crystal	symmetry	system	theory	work function [eV]
TiTaGe2Si2(1 1 0) surface	F222	slab thickness = 8.5 Å	DFT (LDA)	4.41